Compound	Symmetry	System	Functional	Vacuum work function [eV]
Li2AuSn2 (0 0 1)	#141	9.8 Å film	r2SCAN+SOC	3.96